Simulation summary

Task: estimate the LAK on r2SCAN geometries result for an O atom (bonded to 1 In, 1 Ga and 1 Zn at 1.83 to 2.07 Å) (the lower in coupling of 2 such) in melt-quenched amorphous InGaZnO4 (quench rate 270 K/ps) (no defects, quench #1) (remark: such values missed their lab check; a learned potential made the glass).
Answer: ¹⁷O quadrupole coupling constant (C_Q) -5.31 MHz